Calculated properties

## rhombohedral NaRhSe2 in R-3m, rhombohedral
r²SCAN results
harmonic mean of the directional hole effective masses: 1.606 m0

## cubic BaSrOsH6 in F-43m, cubic
r²SCAN results
formation energy from the elements: -0.66 eV per atom

## tetragonal TiAgAl5 in P4/mmm, tetragonal
GGA-PBEsol results
lowest optical phonon frequency at Γ (imaginary shown as negative): 111.6 1/cm

## Lu2AlSi2 in Immm, on the lattice of Hf2AlSi2
WC results
density of states within about 0.2 eV of the Fermi energy: 0.428 states/eV per atom

## tetragonal Y3Ru2Cu in P4/mmm, tetragonal
r²SCAN results
formation energy from the elements: -0.34 eV per atom

## cubic V2MnFe in Fm-3m, cubic
r²SCAN results
remark: doubtful
computed band gap: 0.00 eV

## Sc4TeSe5 in C2
GW (G0W0@r²SCAN) results
computed band gap: 2.11 eV

## MgRh2NiC in P4/mmm
HSE results
lowest optical phonon frequency at Γ (imaginary shown as negative): 127.1 1/cm

## rhombohedral CuAuSn in R-3m, rhombohedral
r²SCAN results
formation energy from the elements: 0.00 eV per atom

## ReNbB2 in Amm2
r²SCAN results
formation energy from the elements: -0.51 eV per atom

## tetragonal Rb2KIrCl6 in I4/m, tetragonal
r²SCAN results
cell volume per atom: 29.1 Å³ per atom

## rhombohedral Pb5Se3Te2 in R3m, rhombohedral
r²SCAN results
formation energy from the elements: -0.42 eV per atom

## triclinic AsF4 in P1, triclinic, P = 6 GPa
evGW0@r²SCAN results
computed band gap: 8.42 eV

## rhombohedral MgCdZn2S4 in R3m, rhombohedral, -2.4% strain applied along the [11-20] axis
GGA-PBEsol results
cell volume per atom: 21.2 Å³ per atom

## tetragonal GaAl2P2Sb in I-4m2, tetragonal, (001) biaxial strain, ε = +1%
GGA-PBEsol results
cell volume per atom: 23.3 Å³ per atom

## hexagonal PtIr2Cu3 in P-6m2, hexagonal
r²SCAN-L results
density of states within about 0.2 eV of the Fermi energy: 1.115 states/eV per atom